Computed values

Task: estimate the DFT (r2SCAN) result for monoclinic Rb3LaBr6 (space group C2/m) (remark: without LO-TO splitting).
Answer: top optical phonon 164 cm⁻¹

Task: estimate the DFT (r2SCAN) result for trigonal AlPbO3 (space group P-31m) (-0.5% uniaxial strain along [11-20]).
Answer: computed smallest direct gap 0.556 eV

Q: What does HISS give for hexagonal Cu3Sn (space group P6_3/mmc) (remark: doubtful)?
A: The density of states within about 0.2 eV of the Fermi level is 0.179 states/eV per atom.

Task: estimate the HSEsol result for tetragonal Sn4S5 (space group I4/m) (+2.4% biaxial strain in the (110) plane) (remark: doubtful: the cells may differ in a second way, such as a distortion that only some of them made, so their differences needn't come from the stated change; without LO-TO splitting).
Answer: top optical phonon 263 cm⁻¹